Simulation summary

LDA predicts that Ti2FePtCo2Al2 [P-4m2] (remark: doubtful: it includes the strain energy of another functional's geometry) has a formation energy of -0.74 eV/atom.
HSE06 predicts that SrCu2O3 [Cmmm] (remark: doubtful: it includes the strain energy of another functional's geometry) has a formation energy of -1.25 eV/atom.
HSE06 gives MnPd3Ni4 [I4/mmm] a formation energy of -0.29 eV/atom.
SevenNet-l3i5 (machine-learned potential) gives Cu2ZnGeTe3Se [Amm2] (Cm order with 42% unlike pairs) a formation energy of -0.23 eV/atom.
r2SCAN+rVV10 gives Zr2VCo2Cu [P1] a formation energy of -0.15 eV/atom.
PBEsol predicts that Ti5Pt4NiGe5 [R3m] has a formation energy of -0.85 eV/atom.
LDA gives Hg3SnSe2Br6 [C2/m] (remark: doubtful: it includes the strain energy of another functional's geometry) a formation energy of -0.69 eV/atom.
MS2 predicts that VMn2 [Fd-3m] has a formation energy of -0.01 eV/atom.
PBEsol gives LaPdAs [P-6m2] a formation energy of -1.25 eV/atom.
PET-MAD-S 1.6 (machine-learned potential) gives ordered Cd0.5Zn0.5S0.5Se0.5 [R3m] a formation energy of -0.86 eV/atom.
PBEsol gives SbAl7As8 [Pmm2] a formation energy of -0.28 eV/atom.
PET-MAD-S 1.6 (machine-learned potential) gives ordered PbSn0.5Si0.5P2 [I-4] a formation energy of 0.03 eV/atom.
OFR2 predicts that VRuIrSi3 [Pmm2] (remark: doubtful: it includes the strain energy of another functional's geometry) has a formation energy of -0.43 eV/atom.
PBEsol+D3(BJ) predicts that ordered CaMgSi0.5Ge0.5 [Pmc2_1] (remark: doubtful: it includes the strain energy of another functional's geometry) has a formation energy of -0.61 eV/atom.
r2SCAN+D3(BJ)+SOC gives FrKNaBi [P-3m1] a formation energy of -0.51 eV/atom.
PBEsol predicts that La4Au3Pb [Pmm2] has a formation energy of -0.70 eV/atom.
LAK gives Hf2PtNi3Al2 [P3m1] (remark: doubtful: it includes the strain energy of another functional's geometry) a formation energy of -0.75 eV/atom.
HSE06 predicts that Pd2GaS3 [Cm] (remark: doubtful: it includes the strain energy of another functional's geometry) has a formation energy of -0.52 eV/atom.
PBEsol gives La3Au3Bi4 [I-43d] a formation energy of -0.86 eV/atom.
PET-MAD-S 1.6 (machine-learned potential) predicts that Hg2SnGeSb3P [P1] has a formation energy of 0.06 eV/atom.
rSCAN predicts that ordered MgCuP0.5As0.5 [P-6m2] has a formation energy of -0.40 eV/atom.
r2SCAN+SOC gives Hf4Pd5In [P4/mmm] a formation energy of -0.63 eV/atom.
RPA@r2SCAN predicts that Na2AlBO4 [I-4] (remark: doubtful: it includes the strain energy of another functional's geometry) has a formation energy of -2.64 eV/atom.
PBEsol predicts that Ag2CoNiAl4 [P4mm] has a formation energy of -0.35 eV/atom.